{"formula": "Be2 S1 Te3 Zn2", "sg": "Cm, monoclinic", "xc": "DFT-PBEsol", "shortest distance from Be to its first shell of neighbours [Å]": 2.103, "longest distance from Be to its first shell of neighbours [Å]": 2.132}